crystal  space group  functional  remark  enthalpy of formation [eV/atom]
Sn4GePb3  Pm, No. 6  PW91  doubtful: it includes the strain energy of another functional's geometry  0.14
TiPt3Se4Te4  P3m1, No. 156  PBE+D3(BJ)  -  -0.45